formula, symmetry, system, method, density of states within about 0.4 eV of the Fermi level [states/eV per atom]
Hf2Zn, I4/mmm, "Zr substituting for Hf, 1 in 18", r2SCAN+SOC, 0.646
WMo2Ru5, Fmm2, "neutral Mo-on-W antisite, 32-atom cell", DFT (r2SCAN), 0.811